| compound | symmetry | system | method | remark | result |
|---|---|---|---|---|---|
| Ag₂Ti₃ | I4/mmm, no. 139 | Pb_Ag, 1 of 18 replaced | r2SCAN+SOC | doubtful: the cells may differ in a second way, such as a distortion that only some of them made, so their differences needn't come from the stated change | density of states within about 0.4 eV of the Fermi level 1.013 states/eV per atom |
| Ni₂Sc₃Mg | P4/mmm, no. 123 | - | HISS | - | density of states within about 0.4 eV of the Fermi level 0.502 states/eV per atom |
| GaZn₃Sr | I4mm, no. 107 | Sn_Ga, 1 of 5 replaced | DFT-PBEsol | - | density of states within about 0.4 eV of the Fermi level 0.419 states/eV per atom |
| Al₂CuNi₃ | P4/mmm, no. 123 | - | DFT-PBEsol | - | density of states within about 0.4 eV of the Fermi level 0.477 states/eV per atom |
| SnWS₂Se₂ | - | 2D sheet | DFT-HSE06 | - | density of states within about 0.4 eV of the Fermi level 0.233 states/eV per atom |
| W₂VNb | F-43m, no. 216 | - | SCAN+rVV10 | - | density of states within about 0.4 eV of the Fermi level 0.806 states/eV per atom |
| Nb6CuAsP | P-6 | - | DFT-HSE06 | - | density of states within about 0.4 eV of the Fermi level 0.602 states/eV per atom; highest zone-centre vibration of the computed cell 396.0 cm⁻¹ |
| AlRu₂La₂ | C2/c, no. 15 | - | TM | - | density of states within about 0.4 eV of the Fermi level 0.678 states/eV per atom |
| Al₅Co | P3m1, no. 156 | neutral V_Al (site 2 of 10), 48-atom host supercell | GAM | - | density of states within about 0.4 eV of the Fermi level 0.503 states/eV per atom; spin polarisation near the Fermi level -25.82 %; net spin moment of the cell 7.32 μB; largest spin moment on one atom 1.301 μB |
| SnLaSe | P4/nmm, no. 129 | - | mBEEF | - | density of states within about 0.4 eV of the Fermi level 0.429 states/eV per atom |
| GaIrY | Pnma, no. 62 | Ti_Y, 1 of 8 replaced | r2SCAN+SOC | - | density of states within about 0.4 eV of the Fermi level 0.529 states/eV per atom |
| Hf₅ScC₆ | C2/m, no. 12 | Nb_Hf (site 1 of 3), 1 of 20 replaced | HSE12s | - | density of states within about 0.4 eV of the Fermi level 0.172 states/eV per atom |
| NbNaRb₂OF₅ | I4mm, no. 107 | - | DFT-PBEsol | doubtful: the average over energy may be far from the value at the Fermi level itself, and can even change the other way | density of states within about 0.4 eV of the Fermi level 0.293 states/eV per atom |
| ordered In₀.₇₅Ga₀.₂₅Te | Cmmm, no. 65 | neutral Te_Ga, 32-atom host supercell | DFT-PBEsol | - | density of states within about 0.4 eV of the Fermi level 0.433 states/eV per atom |
| MoTa₂N₃ | P-6m2, no. 187 | As_N (next to 6 Ta), 1 of 12 replaced | DFT-PBEsol | - | density of states within about 0.4 eV of the Fermi level 0.333 states/eV per atom |
| AlCu₃La₃ | P2₁/m, no. 11 | - | r2SCAN+rVV10 | - | density of states within about 0.4 eV of the Fermi level 0.814 states/eV per atom |